Simulation summary

According to rVV10, MoNbS4 in P-6m2 has a heat of formation of -1.05 eV/atom.
At the PBE level, AlGa2In3Sb6 in P3m1 (P3m1 configuration, 25% heteroatomic pairs) (remark: doubtful: it includes the strain energy of another functional's geometry) shows a heat of formation of -0.12 eV/atom.
At the PBEsol level, IrRu2 in Immm (remark: doubtful: it includes the strain energy of another functional's geometry) shows a heat of formation of 0.02 eV/atom.
At the r2SCAN level, boron phosphide in P-6m2 shows a heat of formation of 0.98 eV/atom. In the lab, BP (cubic, F-43m) shows a formation enthalpy of -27.6 kcal/mol (298 K).
According to LDA, rhombohedral antimony selenide has a heat of formation of -0.23 eV/atom. Measurements on Sb2Se3 (Pnma) find a formation enthalpy of -128.7 kJ/mol, or -0.2668 eV/atom (298.15 K, weighted average of two determinations, calorimetry).
According to SevenNet-0+D3(BJ) (machine-learned potential), ordered GaSe0.5S0.5 in P-6m2 has a heat of formation of -0.64 eV/atom.
According to PET-OMat-S (machine-learned potential), Sc3B5N8 in P3m1 (remark: doubtful: it includes the strain energy of another functional's geometry) has a heat of formation of -0.45 eV/atom.
At the r2SCAN level, SnSi4CGe4 in R3m (remark: doubtful: it includes the strain energy of another functional's geometry) shows a heat of formation of 0.35 eV/atom.
According to PBEsol, Hg3Cd2Se3Te2 in R3m has a heat of formation of -0.28 eV/atom.
According to LDA, VTi2HfS8 in P2/m (remark: doubtful: it includes the strain energy of another functional's geometry) has a heat of formation of -1.41 eV/atom.
At the PBEsol level, Ge3C in P-6m2 shows a heat of formation of 0.58 eV/atom.
According to PBE, CuNiCo in P3m1 has a heat of formation of 0.06 eV/atom.
At the PBEsol level, Si3C2Ge in P3m1 (remark: doubtful: it includes the strain energy of another functional's geometry) shows a heat of formation of 0.12 eV/atom.
At the r2SCAN level, InBa2SbO6 in R-3 (remark: doubtful) shows a heat of formation of -2.41 eV/atom.
At the r2SCAN level, AlGaSe3 in R-3 (remark: doubtful: it includes the strain energy of another functional's geometry) shows a heat of formation of -0.70 eV/atom.
At the revPBE level, AgSb2Au in Cmmm (remark: doubtful: it includes the strain energy of another functional's geometry) shows a heat of formation of 0.24 eV/atom.
According to RPBE, ordered W0.875Mo0.125 in C2/m has a heat of formation of 0.00 eV/atom.
At the r2SCAN level, zinc-blende zirconium carbide in F-43m shows a heat of formation of -0.46 eV/atom. In the lab, ZrC (cubic, Fm-3m) shows a formation enthalpy of -47.7 kcal/mol.
According to LDA, VPtNa2O4 in C2/m (remark: doubtful: it includes the strain energy of another functional's geometry) has a heat of formation of -1.64 eV/atom.
At the PBEsol level, GeMoS3 in P21/m shows a heat of formation of -0.54 eV/atom.
At the PBEsol level, VSiC2 in P63mc (remark: doubtful) shows a heat of formation of 0.09 eV/atom.
At the PET-OMat-S (machine-learned potential) level, CdAu3 in Fm-3m shows a heat of formation of -0.11 eV/atom.
According to LDA, WSeTe in P63mc (remark: doubtful: it includes the strain energy of another functional's geometry) has a heat of formation of -0.33 eV/atom.
At the PET-MAD-S 1.6 (machine-learned potential) level, Zr5SiN8 in R-3m shows a heat of formation of -1.54 eV/atom.
At the r2SCAN level, LaLu2AlO6 in Pmn21 shows a heat of formation of -3.50 eV/atom.
According to PBEsol, MnCdS2 in Cm has a heat of formation of -0.55 eV/atom.
At the PBEsol level, Fe2CoPt in Amm2 (remark: doubtful: it includes the strain energy of another functional's geometry) shows a heat of formation of -0.06 eV/atom.
At the PBEsol level, MoVN2 in P4/mmm (remark: doubtful: it includes the strain energy of another functional's geometry) shows a heat of formation of -0.65 eV/atom.
According to vdW-DF2, InCrO3 in R3c (remark: doubtful: it includes the strain energy of another functional's geometry) has a heat of formation of -1.90 eV/atom.
At the MACE-MPA-0 (machine-learned potential) level, PbCuLa in P63/mmc shows a heat of formation of -0.41 eV/atom.
At the PBE level, NdCrS3 in Pnma shows a heat of formation of -1.70 eV/atom.
According to PBEsol, ordered Sn0.5Ge0.5Te in R-3m has a heat of formation of -0.18 eV/atom.